Simulation summary

crystal & system & functional & remark & C_Q (e²qQ/h) of ¹¹⁵In [MHz] \\
\hline
InGaZnO4 in a low-density amorphous state at 5.24 g/cm³ & In atom (bonded to 5 O; 3.97 Å from the defect) at an O vacancy (charge 0; the missing O was bonded to 2 In and 2 Zn; nearest metals In at 1.5 Å, Zn at 2.3 Å, In at 2.3 Å, Zn at 3.3 Å and Ga at 3.4 Å) & LAK on r2SCAN geometries & such values missed their lab check, which had only other elements; a learned potential made the glass & -258 \\